DFT results

formula  symmetry  functional  site magnetic moment (max.) [μB]  magnetic polarization J [T]  ferromagnetic stabilization energy relative to the lowest competing magnetic order [meV per magnetic atom]
Li$_{4}$Co$_{3}$MnP$_{4}$O$_{16}$  Pm  r2SCAN+U  4.22  0.08  -11